Simulation summary

Compound	Symmetry	Theory	Bulk modulus [GPa]
Ca3Sr3As4P2	P-62m	PET-OMAD-S (machine-learned potential)	47